{"formula": "Fe8CoP", "sg": "P63/mmc, #194", "xc": "r²SCAN", "net spin moment [Bohr magnetons per atom]": 2.22}
{"formula": "Ba5Fe8Co2As10", "sg": "I4/m", "xc": "r²SCAN", "bulk modulus B_0 [GPa]": 59}